## β-Si$_3$N$_4$(0001) with 6.0 NH$_2$ and 6.0 NH groups per nm², Cl-substituted at 6.0 NH$_2$ sites per nm², one impact of a neutral 25 eV Ar atom, incident along the surface normal, aim point 0.1 Å from the topmost Si, trajectory 1.00 Å from Cl (1.7 Å above the top) and 0.10 Å from Si (0.1 Å below the top), T = 0 K, depth measured down from the topmost host atom (negative above)
r2SCAN molecular dynamics results
remark: one trajectory, not a mean
distance of the incident particle from the nearest target atom 37.6 fs into the simulation: 2.45 Å
distance of the incident particle from the nearest target atom 49.6 fs into the simulation: 2.13 Å
distance of the incident particle from the nearest target atom 112.5 fs into the simulation: 2.53 Å
distance of the incident particle from the nearest target atom 156 fs into the simulation: 3.09 Å
distance of the incident particle from the nearest target atom 177 fs into the simulation: 2.99 Å
distance of the incident particle from the nearest target atom 214.5 fs into the simulation: 3.74 Å

## amorphous TiSi2O6, one He atom, at one cell's bottleneck, in a ring of 1 Ti, 7 Si and 8 O atoms, centred 1.73 Å from the nearest atom of the undisturbed glass, closest contact He to O 2.40 Å
transition-state theory on r2SCAN+rVV10 results
remark: not checked against measurements; a learned potential made the glass; uncertain by an order of magnitude or more; a real film may be far more permeable
log10 of that cell's dilute-gas permeability in mol/(m s Pa) at 25 °C: -17.3
log10 of that cell's dilute-gas permeability in mol/(m s Pa) at 200 °C: -15.8
log10 of that cell's dilute-gas permeability in mol/(m s Pa) at 400 °C: -15.0
log10 of that cell's dilute-gas permeability in mol/(m s Pa) at 900 °C: -14.1

## gaseous Hf(OEt)3, name: triethoxohafnium
binary-encounter-Bethe (BEB) theory on G0W0 levels//ωB97X-D3(BJ) results
remark: not checked against measurements
total electron impact ionisation cross-section at 50 eV: 26.8 Å²
total electron impact ionisation cross-section at 70 eV: 28.5 Å²
total electron impact ionisation cross-section at 100 eV: 27.9 Å²
total electron impact ionisation cross-section at 200 eV: 22.4 Å²
total electron impact ionisation cross-section at 500 eV: 13.3 Å²
total electron impact ionisation cross-section at 1000 eV: 8.09 Å²

## aluminum nitride (AlN), Sc at the Al position adjacent to Zr at the Al position, charge -1, spin 1, about Cs symmetry, nucleus: Zr with 5 N at 2.09 to 2.71 Å, part of the defect and with the most spin
PBEsol on HSE06 geometries results
remark: hardly checked against measurements for such a metal; much of the isotropic part may be the PAW potential's error; the isotropic part is numerically unsure by about 3 MHz; the orbital term is left out, and may be large; the isotropic part lacks core polarization
isotropic ⁹¹Zr HFCC: 14.9 MHz

## quartz-type germanium dioxide, F at the O position adjacent to interstitial H, charge state 0
r2SCAN results
Bader charge of one Ge atom 1.9 Å from the defect center: 2.21 e
Bader charge of one Ge atom 2.0 Å from the defect center: 2.54 e
Bader charge of one O atom 2.7 Å from the defect center: -1.25 e
mean Bader charge per atom for 3 O atoms lying 2.8 Å from the defect center: -1.26 e
Bader charge of one O atom 3.0 Å from the defect center: -1.27 e
Bader charge of one O atom 3.2 Å from the defect center: -1.26 e

## a-In-Ga-O (cation ratio In:Ga = 2:1), In atom (bonded to 6 O; 3.81 Å from the defect) at interstitial H (charge -1; as a hydroxyl; nearest metals Ga at 2.5 Å, In at 2.6 Å, In at 2.7 Å, Ga at 2.8 Å and In at 3.5 Å)
r2SCAN results
remark: not checked against measurements; a learned potential made the glass; it may ionize in a larger cell; metals trap two of the electrons, and in HSE06 such forms are almost never as stable as charge +1; without the cell's charged background, about 0.2 eV higher per unit of positive charge; with the core hole its sign may differ
initial-state In 1s core-level shift (CLS) from the mean In binding energy in the defect-free film: -0.02 eV
ΔE$_B$(In 1s, initial state) with respect to the same site in the defect-free cell: 0.05 eV

## gallium nitride (GaN), Al at the Ga position adjacent to a native N interstitial, charge +3, atom: Al with 5 N at 1.86 to 2.19 Å and 3 Ga at 2.68 Å, part of the defect
r2SCAN ΔSCF results
remark: such values missed their lab check, which had only other elements
ΔE$_B$(Al 2p) relative to Al_Ga (q = 0): 1.67 eV
Al 2p initial-state CLS vs. Al_Ga (q = 0): 1.71 eV
final-state relaxation contribution to the Al 2p BE shift (reference: Al on the Ga sublattice at charge 0): -0.04 eV

## HfO$_2$:Sr (tetragonal P42/nmc, 6.25 cat.% Sr, compensating V_O at 3.12% of O sites, dopants sequentially filling adjacent cation planes ⊥ polar-phase c axis), Hf$_{30}$Sr$_2$O$_{62}$ periodic cell, no epitaxial constraint, relaxed lattice
HSE06 on r2SCAN+rVV10 geometries results
remark: not checked against measurements; the tetragonal cell is distorted, and is tetragonal only on average
ΔE$_{HOMO}$ relative to the polar Pca2_1 phase, aligned at the anions: 0.10 eV
anion-aligned conduction band edge, with the polar Pca21 phase's conduction band edge as zero: 0.41 eV

## clean Ir(111), surface Ir atom (bonded to 9 Ir, and to C and Co of the adsorbate; 0.1 Å above the adsorbate-free surface's top heavy atom; one of 3 alike) beside intact adsorbed dicobalt hexacarbonyl tert-butylacetylene, at a coverage of 0.63/nm²
RPBE ΔSCF on r2SCAN+rVV10 geometries results
remark: its lab check passed, but had no case like this; partly dissociated, with a bond stretched by over 18%; at best metastable, as a reacted form is lower
Ir 4f7/2 core-level binding energy (CLBE, Fermi-level reference, aligned to one measured peak): 60.69 eV
Ir 4f7/2 chemical shift referenced to the substrate's own Ir 4f7/2 line: -0.12 eV

## SnCl4 + (CH3)2NNH2 → Sn(CH3N(CH3)NH)Cl3 + HCl (protonolysis, gas phase)
ωB97X-D3(BJ) results
length of the reacting Sn–Cl bond in the first reactant: 2.28 Å
Mayer bond index for the Sn-Cl bond that reacts in the first reactant: 1.04
first reactant's Hirshfeld charge on tin: 0.56 e
d(H–N) of the reacting bond in the second reactant: 1.01 Å
H–N Mayer bond order in the second reactant (reacting bond): 0.99

## rocksalt lead selenide (Fm-3m, no. 225), interstitial Mo
HSE06 results
remark: this charge state isn't settled
nearest-neighbor Mo-Se distance (charge state +4): 2.46 Å
nearest-neighbor Mo-Se distance (charge state +3): 2.54 Å
nearest-neighbor Mo-Se distance (charge state +2): 2.59 Å

## O-doped layered hexagonal AlN, held flat, with O on 6.25% of anion sites and 2.08% of cation sites vacant for compensation, clamped to the wurtzite phase's (0001) plane at -3% biaxial strain, Al47N45O3 cell
r2SCAN+rVV10 results
remark: not checked against measurements
film energy relative to the wurtzite-type film: 656.0 meV per formula unit

## HfSiO$_4$/Si(001), Si atom (bonded to 3 O at 1.60 to 1.65 Å and 1 Si at 2.39 Å; 1.3 Å from the defect's centre; 6.2 Å into the amorphous HfSiO4 from the interface) at an O vacancy (charge 0; 5.7 Å into the amorphous HfSiO4 from the interface) in a stack
HSE06 ΔSCF results
remark: atoms' shifts narrowly missed their lab check; one small model of the interface; the frozen core made Si's shifts 12% too large in test molecules
Si 2p binding energy shift with respect to the same atom without the defect: -0.53 eV

## gaseous Co(iPr-amd)2, name: bis(N,N'-diisopropylacetamidinato)cobalt
r2SCAN-D4//ωB97X-D3(BJ) results
remark: not checked against measurements; the double hybrid and the other functionals disagree; the ion is at best metastable
adiabatic electron affinity (AEA): 0.08 eV
anion vertical detachment energy: 0.78 eV

## splitting of surface-bound SiH$_2$I$_2$ into surface-bound SiHI$_2$ and H on the Ni/Si-terminated (111) face of NiSi already carrying 5.2 adsorbed iodine atoms per square nanometer, supercell area of 1.16 nm²
rev-vdW-DF2 results
remark: this method missed its lab check on clean surfaces' barriers; the layer rearranges into a higher form than its reference, and a lower one may exist; an adsorbed state may be short-lived
reverse activation energy relative to the separately adsorbed products: 0.66 eV

## OH/H-terminated Si$_{0.5}$Ge$_{0.5}$(100) (OH on Si and H on Ge of each dimer, alternating sides along the row), reacted SiH2I2 (split into H2ISi (on Ge) and I (on Si)), at a coverage of 0.82/nm²
r2SCAN on r2SCAN+rVV10 geometries results
remark: one random arrangement of the alloy; other products may be lower
adsorbate-induced vacuum level shift relative to the adsorbate-free surface: 0.32 eV

## ordered In$_{0.25}$Al$_{0.75}$P (P-43m, no. 215), Bi at the Al position, chemically ordered alloy
HSE06 results
photoluminescence linewidth at room temperature for recombination of a conduction-band electron with the defect in charge state +1: 0.26 eV

## a-La$_2$Hf$_2$O$_7$, reaction La-O + NH3 → La-NH2 + H-O of one molecule with one La-O bond, single representative site, r(La–O) = 2.57 Å, 6 O on the attacked La, 4 La on the leaving O, angles to the bond 97°/98°/146°
rev-vdW-DF2 on r2SCAN+rVV10 geometries results
remark: the same calculation in r2SCAN+rVV10 missed its lab check on reaction energies; a learned potential made the glass; other bonds change too; the search is unsure in glasses with a metal; the attacked bond doesn't fully break
reaction energy relative to the gas-phase molecule and the pristine glass (negative = exothermic): 1.05 eV

## MoOF$_4$ + BCl$_3$ → MoOClF$_3$ + BCl$_2$F (gas-phase ligand exchange)
ωB97M-V//ωB97X-D3(BJ) results
remark: not checked against measurements
298 K reaction enthalpy: -39.5 kJ/mol
Gibbs free energy of the products relative to the reactants at 100 °C and 1 bar: -47.0 kJ/mol
Gibbs free energy of the products relative to the reactants at 200 °C and 1 bar: -48.9 kJ/mol
Gibbs free energy of the products relative to the reactants at 300 °C and 1 bar: -50.8 kJ/mol
Gibbs free energy of the products relative to the reactants at 400 °C and 1 bar: -52.6 kJ/mol

## near-interfacial V_O defect with one Cl atom added, a-HfO$_2$ on a-SiO$_2$, 5.5 Å from interface 1 on the amorphous HfO$_2$ side
r2SCAN results
remark: one site in one model; not checked against measurements
detachment energy of chlorine as a free atom, with the charge state staying at +1: 4.29 eV
detachment energy of chlorine as a free atom, with the charge state staying at 0: 3.81 eV

## a-In–Ga–Zn–O with cation ratio In:Ga:Zn = 1:4:1, In atom (bonded to 6 O at 2.11 to 2.48 Å), pristine structure from quench run 7
HSE06 on r2SCAN geometries results
remark: such values missed their lab check, which had only other elements; a learned potential made the glass
¹¹⁵In quadrupolar coupling constant C_Q: 213 MHz

## α-cristobalite SiO2(101) with 4.9 single silanols per nm², O atom (in CH5O3Si; bonded to H and O; accepting an H bond from O, donating an H bond to O) of the adsorbed product of the step O-SiH2Me* + O3 → O-SiHMe(OOOH)* (earlier: SiH3Me binds at O-H and loses H as H2), coverage 0.61 per nm²
HSE06 ΔSCF on r2SCAN+rVV10 geometries results
remark: not checked against measurements; the product may have lower forms; less sure, as electrons probably drifted into a level that the hole pulls down
O 1s BE shift (reference: O attached to O in O$_3$ vapor): -2.21 eV

## clean W(110), ordered monolayer of the sulfonic acid C18H38O3S (R-SO3H → RSO3* + ½ H2, R = octadecyl), surface density 3.54 molecules per nm², 1 in each cell
rev-vdW-DF2 results
remark: not checked against measurements
average reaction energy per adsorbate (uncoated surface and gas as reference, negative = favourable): -3.83 eV
areal reaction energy ΔE/A (uncoated surface and gas as reference, ΔE < 0 favorable): -13.6 eV/nm²
bare-surface work function Φ$_0$: 5.07 eV

## non-crystalline SiC hydrogenated to 42 at.% H (cell formula Si$_{40}$C$_{44}$H$_{60}$), reaction Si-Si + CH3OH → Si-OCH3 + H-Si of one molecule with one Si-Si bond, at the bond with the lowest TS energy found
r2SCAN+rVV10 results
remark: barely checked against measurements; the glass is a bond-switching model; probably about 0.2 eV too low, to judge by coupled cluster on molecules
activation barrier ΔE‡ referenced to the molecule's most stable precursor state at the bond: 1.68 eV